Computed values

* NO adsorbed on the (0001) surface of Ru precovered with 3.1 Me-amd per nm², 1.59 nm² cell, Me-amd: N,N'-dimethylacetamidinate: r2SCAN+rVV10//rev-vdW-DF2 (remark: the same calculation in rev-vdW-DF2 missed its lab check on clean surfaces; the layer rearranges into a higher form than its reference, and a lower one may exist; the clean surface's cell may differ in width) change in adsorption energy relative to the clean surface (positive = weaker binding) -0.34 eV
* Ni3Si [Pm-3m], Pd on Ni's site, rich limits set by the pure elements or spontaneous vacancies, ignoring other compounds: optB86b-vdW on r2SCAN geometries (remark: not checked against measurements) heat of solution of bulk palladium at the Ni-rich limit 0.42 eV, heat of solution of bulk palladium at the Si-rich limit -0.18 eV
* Cr/Al(110) (single adatom): RPBE (remark: the same calculation in r2SCAN+rVV10 missed its lab check on barriers; the adatom is metastable, as it's lower once it enters or rearranges the surface) surface migration energy by the hopping mechanism, easiest direction 0.465 eV, ΔE$_{hop}$, second easiest direction 1.160 eV, adatom–surface atom exchange barrier, E$_{ex}$ 0.268 eV
* monoclinic ZrO$_{2}$ [P2$_{1}$/c], oxygen monovacancy next to aluminum replacing zirconium (V$_{O}$–Al$_{Zr}$), charge +2, spin 1/2, on the O site with 3 Zr at a mean 2.09 Å, about C1 symmetry, nucleus: Zr with 6 O at 2.02 to 2.22 Å, 2.15 Å from the atom with the most spin: PBEsol on HSE06 geometries (remark: the isotropic part is numerically unsure by about 3 MHz; the isotropic part lacks core polarization) isotropic component of the ⁹¹Zr hyperfine tensor 10.8 MHz
* As$_{2}$Se$_{3}$ in the amorphous state, one triplet O2 molecule, site of lowest insertion energy in one supercell, nearest atom of the unperturbed glass 2.81 Å from its center, tightest contact O–Se 3.37 Å, thermal motion neglected: r2SCAN+rVV10 (remark: a learned potential made the glass; the search can miss sites where the gas takes an electron or reacts) highest harmonic frequency of the guest (host atoms fixed) 1590 cm⁻¹, harmonic vibrational frequency of the guest's 2nd highest mode with the glass atoms frozen 70 cm⁻¹, ω$_{harm}$ of the guest (3rd highest mode, fixed host) 60 cm⁻¹, 4th highest harmonic eigenfrequency of the guest with the glass immobilised 40 cm⁻¹, 5th highest harmonic eigenfrequency of the guest with the glass immobilised 30 cm⁻¹
* HfZrO4 [Pc], F on O's site next to Ga on Hf's site, polar orthorhombic phase, Hf and Zr in alternate (001) planes, charge +1, spin 1/2, on the O site with 2 Hf and 1 Zr at a mean 2.11 Å, about C1 symmetry: HSE06 (remark: a lower, rearranged state exists) total spin population on the F atoms 0.00 electrons, total spin population on the Ga atoms -0.01 electrons, total spin population on the Hf atoms -0.01 electrons, total spin population on the O atoms 1.03 electrons, total spin population on the Zr atoms -0.02 electrons
* pristine (0001) face of the α polymorph of Al$_{2}$O$_{3}$, ordered monolayer of the phosphonic acid C6H2F5O3P (R-PO(OH)2 → RPO3H* + H*, R = pentafluorophenyl, H* on a surface anion), packing density 2.04 molecules/nm², 2 per supercell: optB88-vdW on rev-vdW-DF2 geometries (remark: this kind of calculation missed its lab check; such changes were mostly too negative; protons moved, so the layer isn't quite the equation's product; includes a rearrangement of the surface) work function shift relative to the uncoated surface, from the vacuum potential step in the absence of band bending 1.09 eV
* monoclinic HfO$_{2}$, interstitial copper atom next to nitrogen replacing oxygen (Cu$_{i}$–N$_{O}$), charge +1, spin 1/2, on the O site with 3 Hf at a mean 2.08 Å, about C1 symmetry, nucleus: N with 1 Cu at 1.90 Å and 3 Hf at 2.09 to 2.14 Å, part of the defect, 1.9 Å from the atom with the most spin: r2SCAN on HSE06 geometries e²Qq/h (¹⁴N) 3.03 MHz, spin density integrated over the atom's Voronoi cell 0.162 electrons
* reaction Mo((CH$_{3}$)$_{3}$CN)2(N(CH$_{3}$)$_{2}$)2* → Mo((CH$_{3}$)$_{3}$CN)(N(CH$_{3}$)$_{2}$)2* + (CH$_{3}$)$_{3}$CN* on Mo(321) precovered with 5.4 Si per nm², supercell area of 1.67 nm²: RPBE//rev-vdW-DF2 (remark: the clean surface's value is doubtful) ΔE$_{TS}$ relative to the clean surface (gas-phase reference for both) 1.79 eV
* P21/c HfO$_{2}$ with 12.5% La on the cation sublattice, 3.12% compensating vacancies on the O sublattice and sequential dopant filling of adjacent (010) cation planes (indexed in the polar cell), σ = 0, Hf$_{28}$La$_{4}$O$_{62}$ supercell: PBEsol average low-frequency dielectric constant at constant strain 20.3, minimum principal static dielectric constant (clamped, constant strain) 17.7, intermediate principal value of the clamped static dielectric tensor 20.8, maximum principal static dielectric constant, strain-clamped 22.4
* HfAl$_{2}$O$_{5}$ in the amorphous state, reaction Hf-O + H2 → Hf-H + H-O of one molecule with one Hf-O bond, in the product structure for one 1.93 Å bond of the attacked HfO7 unit, selected for low transition-state energy, the leaving O bridging 2 Hf at an angle of 150°: r2SCAN+rVV10 (remark: a learned potential made the glass; the attacked bond doesn't fully break) interatomic distance from the attacked Hf center to the leaving-group O 2.11 Å, Hf–H attack distance (target atom to the attacking atom of the molecule) 1.84 Å, d(H_attacking–H_transferred) 2.95 Å, distance between the leaving O and the transferred H 0.99 Å
* reaction Al(iPr-amd)I2* → AlI2* + iPr-amd* on Al/Cu-terminated η2-CuAl(001) (axes b < c < a), iPr-amd: N,N'-diisopropylacetamidinate: harmonic transition-state theory on RPBE//rev-vdW-DF2 log10 k$_{fwd}$ (s⁻¹) at 200 °C 7.3, log10 k$_{fwd}$ (s⁻¹) at 300 °C 8.2, log10 k$_{fwd}$ (s⁻¹) at 400 °C 8.8, log10 k$_{b}$ (s⁻¹ per site, unit coverages) at 300 °C 4.8, log10 γ at 300 °C, γ = reaction probability per gas-surface collision -12.9
* cleavage of SiH$_{4}$* into SiH$_{3}$* + H* on a NbSi$_{2}$(10$\bar{1}$2) slab terminated by Si and pre-covered by 7.8 CH$_{3}$O per nm², supercell area of 1.53 nm²: RPBE//rev-vdW-DF2 (remark: the surface itself rearranges; the layer rearranges into a higher form than its reference, and a lower one may exist; no saddle was found on the path) energy of the highest point on the proposed reaction path with respect to the isolated adsorbed products 0.40 eV, maximum energy along the proposed reaction path, relative to the gas-phase reactant 1.30 eV
* Si2N2O [Cmc21], Sc on Si's site, charge +1, spin 1, about C1 symmetry, nucleus: Sc with 1 O at 1.85 Å and 4 N at 1.97 to 2.87 Å, part of the defect, 2.17 Å from the atom with the most spin: PBEsol on HSE06 geometries spin density integrated over the atom's Voronoi cell -0.006 electrons
* h-BN, nitrogen monovacancy next to beryllium replacing boron (V$_{N}$–Be$_{B}$), at the measured lattice, charge +1, spin 1/2, about Cs symmetry, nucleus: N with 3 B at 1.38 to 1.48 Å, 1.38 Å from the atom with the most spin, mean of 2 alike, the lower in isotropic coupling's size of 2 such: HSE06 (remark: this charge is never the stable one) principal component of A(¹⁴N) with the smallest absolute value 2.29 MHz, ¹⁴N principal hyperfine coupling constant (middle by magnitude) 3.47 MHz, largest-magnitude principal component of the nitrogen-14 hyperfine interaction 7.84 MHz, part of the ¹⁴N hyperfine constant a$_{iso}$ due to core-electron spin polarization -0.71 MHz
* amorphous In-Ga-Zn oxide (In:Ga:Zn = 1:3:6), O atom (bonded to 1 Ga and 3 Zn at 1.94 to 2.22 Å), defect-free, quenched sample 5: HSE06 on r2SCAN geometries (remark: such values missed their lab check; a learned potential made the glass) C_Q (e²qQ/h) of ¹⁷O 3.27 MHz
* gaseous GeHBr, name: bromogermylene: G0W0@ωB97X-D3(BJ)//ωB97X-D3(BJ) (remark: not checked against measurements) electron binding energy of occupied level 5, numbered downward from the highest with degenerate levels taken together 24.1 eV
* Ge, interstitial fluorine atom next to a substitutional aluminum dopant (F$_{i}$–Al$_{Ge}$), at the measured lattice, charge -2, C3v symmetry, local vibrational mode: the 2nd highest of 2, 2-fold degenerate: RPBE ω$_{harm}$ (64-site cell, 1 k-point) 394 cm⁻¹
* Ga$_{2}$O$_{3}$ in the amorphous state, Ga atom (bonded to 5 O; 3.94 Å from the defect) at an O vacancy holding two H (charge +2; as one H on metal and a hydroxyl; the missing O was bonded to 3 Ga; nearest metals Ga at 1.9 Å, Ga at 2.3 Å, Ga at 2.5 Å, Ga at 2.7 Å and Ga at 2.9 Å): LAK on r2SCAN geometries (remark: such values missed their lab check; a learned potential made the glass) C_Q(⁷¹Ga) -7.4 MHz
* polar orthorhombic (Pca21) ZrO2 with Lu on 6.25% of the cation sites and compensating vacancies on 1.56% of the O sites, clamped to the polar phase's (111) plane at -2% biaxial strain, in its own lowest orientation, one quasi-random Zr30Lu2O63 cell: r2SCAN+rVV10 CN_eff(Lu) 6.4, mean bond length around Lu 2.203 Å, CN_eff(Zr) 6.7, mean bond length around Zr 2.131 Å, CN_eff(O) 3.4, mean bond length around O 2.133 Å
* hydroxylated (111) surface of bixbyite-type In$_{2}$O$_{3}$ with a bridging OH coverage of 3.4 nm⁻², C atom (in C8H24N4Ta; bonded to 3 H and N; one of 8 alike) of the adsorbed product of the step O-H* + Ta(NMe2)5 → O-Ta(NMe2)4* + HNMe2, θ = 0.56 nm⁻²: PBEsol ΔSCF on r2SCAN+rVV10 geometries (remark: its lab check passed, but had no case like this; the product may have lower forms) binding energy E$_{b}$ of the carbon 1s level with respect to the vacuum level of the surface without adsorbates (calibrated to one measured line) 290.14 eV
* CH$_{3}$CH$_{2}$OH on the methylcyclopentadienyl-modified Ir(111) slab (initial MeCp surface density 1.9 per nm²), supercell area of 1.61 nm²: RPBE//rev-vdW-DF2 (remark: the same calculation in rev-vdW-DF2 missed its lab check on clean surfaces; the clean surface's cell may differ in width; it binds differently on the clean surface) change in adsorption energy relative to the clean surface (positive = weaker binding) 0.31 eV
* pristine (110) facet of rutile-phase GeO$_{2}$, etch step COF2(g) → COF (on 1 O) + F (on 1 Ge) (COF2 breaking its C-F bond), cell area 1.07 nm²: transition-state theory on HSE06-D3(BJ)//r2SCAN+rVV10 (remark: not checked against measurements; sensitive to the slab's thickness) log10 of the reaction rate per free site in s⁻¹ from the gas phase at 1 Torr and 25 °C -2.5, log10 of the reaction rate per free site in s⁻¹ from the gas phase at 1 Torr and 250 °C -1.1, log10 of the reaction rate per free site in s⁻¹ from the gas phase at 1 Torr and 600 °C -0.1, log₁₀[k(25 °C)/s⁻¹] for reaction from the adsorbed complex -1.1, log₁₀[k(250 °C)/s⁻¹] for reaction from the adsorbed complex 4.7, log₁₀[k(600 °C)/s⁻¹] for reaction from the adsorbed complex 7.8
* amorphous In-Ga oxide (In:Ga = 2:1), O atom (bonded to 2 In and 2 Ga; to 1 In and 2 Ga without the defect; 2.36 Å from the defect) at an O vacancy holding one H (charge -1; as H on metal; the missing O was bonded to 3 In and 1 Ga; nearest metals In at 1.9 Å, Ga at 2.1 Å, In at 2.1 Å, In at 2.6 Å and In at 3.3 Å): r2SCAN (remark: such values missed their lab check; a learned potential made the glass; the structure isn't a minimum in HSE06; it may ionize in a larger cell; metals trap two of the electrons, and in HSE06 such forms are almost never as stable as charge +1) C_Q (e²qQ/h) of ¹⁷O 1.97 MHz, asymmetry parameter of the nuclear quadrupole interaction 0.76